Computed values

Zr3CN2 (P-3m1), (10-10) surface, 8.5 Å film / DFT-PBEsol / specific surface energy 2.9 J m⁻²
CoCu₂ (110) (C2/m), 7.1 Å film / DFT-r2SCAN / total magnetic moment per atom 0.6 μB/atom
α-cristobalite SiO2 (P43212) / PBE0 / calculated widest DOS gap near the Fermi level EF 8.098 eV / calculated ε(lowest unoccupied) − ε(highest occupied) 8.098 eV [measured: SiO2 (quartz, P3121): band gap 9.0 eV (approximate)]
FeCoAs₂ (100) (Pmn2₁), 6.8 Å film / DFT-PBEsol (remark: doubtful) / calculated VBM–CBM gap 0.0 eV
galena (PbS), (110) face, 8.3 Å film / HSEsol / CBM depth below vacuum 3.2 eV [measured: PbS (Fm-3m): electron affinity 4.6 eV (300 K)]
Ag₅CuSn₂ (Pm), Li substituting for Ag (LiAg) (site 1 of 5), 1 in 20 / DFT-PBEsol / a 5.008 angstrom / b-axis length 4.678 angstrom / lattice parameter c 5.942 angstrom / ⟨d⟩ from the doped site to its 12 NNs 2.894 angstrom / atomic volume change ΔΩ/Ω0 -0.491 %
FeCoB₂ (100) (Pmn2₁), 6.0 Å film / DFT-PBEsol / work function φ 5.2 eV
TiSn₃S₇Se (Cm), neutral antisite Se on the Sn sublattice (SeSn) (next to 6 S), 24-atom cell, from the pure elements / DFT-PBEsol / formation enthalpy 1.8 eV
VNiSi (110) (F4̄3m), 3.9 Å film / DFT-PBE / largest local spin magnetic moment μ_spin 0.962 Bohr magnetons
CuSb2GaSe5 (P3m1), sheet, 1 layer / DFT (LDA) / D(E) averaged from about 0.2 eV below to about 0.2 eV above EF 0.196 states/eV per atom
Ti₂SiGe (P2/m), neutral Ge vacancy (VGe), 24-atom cell, from the pure elements / DFT (LDA) (remark: doubtful: it includes the strain energy of another functional's geometry) / formation enthalpy 2.2 eV
Ni2GeSi (P21/m), (010) surface, 5.1 Å film / DFT-PBE / D(E) averaged from about 0.2 eV below to about 0.2 eV above EF 0.462 states/eV per atom